Computed values

Formula  System  Method  Remark  Result
graphite(0001) surface  one impact of a neutral 48 eV Ar atom, incident along the normal, on a line that passes 0.70 Å from C at the top and 0.72 Å from C at the top, slab at 0 K  r2SCAN molecular dynamics  the whole top sheet rose, which only so small a cell allows; one trajectory, not a mean  final KE of the retained atoms (t = 387 fs) 11.63 eV; ΔPE at the last time step (387 fs) 14.49 eV; energy extracted by the damping forces emulating the rest of the solid over the whole 387 fs run 13.63 eV
bare W(100)  one impact of a neutral 15 eV He atom, incident along the normal, on a line that passes 0.70 Å from W at the top and 1.64 Å from W 1.5 Å below the top, slab at 0 K  r2SCAN molecular dynamics  one trajectory, not a mean  final KE of the retained atoms (t = 110 fs) 0.22 eV; ΔPE at the last time step (110 fs) 0.38 eV; energy extracted by the damping forces emulating the rest of the solid over the whole 110 fs run 0.03 eV
Ru(0001) without adsorbates  one impact of a neutral 25 eV H atom, 0° off normal, aimed 0.1 Å from the uppermost Ru, initial line of flight 0.10 Å from top Ru and 1.48 Å from Ru at depth 2.0 Å, T_sub = 0 K  r2SCAN molecular dynamics  the pseudopotentials make the closest collision's repulsion too high; the error in the total energy is over a tenth of the energy lost; one trajectory, not a mean; leaves out the loss to the electrons, which may be larger  final KE of the retained atoms (t = 70 fs) 0.44 eV; ΔPE at the last time step (70 fs) 0.53 eV; energy extracted by the damping forces emulating the rest of the solid over the whole 70 fs run 0.00 eV
bare Si0.5Ge0.5(100), with buckled dimers (p(2×2))  one impact of a neutral 50 eV Ar atom, incident at 75° from the normal, on a line that passes 1.98 Å from Ge at the top and 1.95 Å from Si 0.9 Å below the top, slab at 0 K  r2SCAN molecular dynamics  the error in the total energy is over a tenth of the energy lost; one trajectory, not a mean  final KE of the retained atoms (t = 180 fs) 0.51 eV; ΔPE at the last time step (180 fs) 0.99 eV; energy extracted by the damping forces emulating the rest of the solid over the whole 180 fs run 0.14 eV